Computed values

According to r2SCANh, Os1 Se2 [Pa3̄] has a calculated band gap of 0.6 eV. Experimentally, PtS (P42/mmc) has an optical gap of 0.8 eV (tetragonal, B17, polycrystal). According to HSE06 hybrid DFT, PtS [P42/mmc] has a calculated band gap of 1.7 eV. According to G₀W₀@r2SCAN, CsSbSe2 [P21/c] (on the r2SCAN+rVV10 structure) has a calculated band gap of 2.4 eV. According to DFT (PBE), andradite garnet Ca₃Fe₂Si₃O₁₂ has a calculated band gap of 1.0 eV. Experiment gives Tm2ZnS4 (Pnma) a band gap of 3.6 eV (olivine type). At the AM05 level, Tm2ZnS4 [Pnma] (remark: 4f levels left out) shows a calculated band gap of 2.3 eV. According to PBE+D3, β-SrCN₂ has a calculated band gap of 3.3 eV. Measurements on Tl3AsS4 (Pnma) find a band gap of 1.8 eV. According to revPBE+D3, Tl₃AsS₄ fangite (remark: D3 may have made this false) has a calculated band gap of 1.9 eV. In experiments on RuSe2 (Pa-3), the band gap is 0.9 eV. According to TASK, RuSe2 [Pa-3] (on the r2SCAN structure) has a calculated band gap of 0.6 eV.